First-principles data

| Crystal | System | Method | Remark | Reaction energy (electronic) [eV] | ΔG_rxn (200 °C, each gas at 1 bar) [eV] | ΔG_rxn (300 °C, each gas at 1 bar) [eV] | ΔG_rxn (400 °C, each gas at 1 bar) [eV] |
|---|---|---|---|---|---|---|---|
| reaction MoCp(CO)2(NO)(g) + 11 N2O(g) → Mo(s) + 7 CO2(g) + 5/2 H2(g) + 23/2 N2(g) | - | r²SCAN+rVV10//rev-vdW-DF2 | this method missed its lab check, putting depositions too far uphill | -28.04 | -34.85 | -36.07 | -37.33 |
| reaction Ru(dmpd)2(g) + 7 N2H4(g) → Ru(s) + 14 HCN(g) + 18 H2(g) | dmpd: 2,4-dimethylpentadienyl | optB88-vdW//rev-vdW-DF2 | this method missed its lab check, putting depositions too far uphill | 16.23 | -4.66 | -8.01 | -11.41 |
| reaction Rh(cod)Cp(g) + 13/2 N2H4(g) → Rh(s) + 13 HCN(g) + 15 H2(g) | cod: 1,5-cyclooctadiene | r²SCAN+rVV10//rev-vdW-DF2 | this method missed its lab check, putting depositions too far uphill | 17.68 | -0.45 | -3.37 | -6.33 |
| the reaction Ir(MeCp)(cod)(g) + 7 N2H4(g) → Ir(s) + 14 HCN(g) + 33/2 H2(g) | cod: 1,5-cyclooctadiene | RPBE//rev-vdW-DF2 | this method missed its lab check, putting depositions too far uphill | 13.87 | -6.00 | -9.20 | -12.44 |